Computed values

We ran DD-RSH-CAM on an interstitial C atom in luzonite Ga3AlAs4 (an ordered alloy) and found that its nearest-neighbour distance dNN of C (neighbour: As), charge +1 is 1.79 Å, its nearest-neighbour distance dNN of C (neighbour: As), charge 0 is 1.84 Å, its nearest-neighbour distance dNN of C (neighbour: As), charge -1 is 1.90 Å and its nearest-neighbour distance dNN of C (neighbour: Ga), charge -2 is 1.96 Å.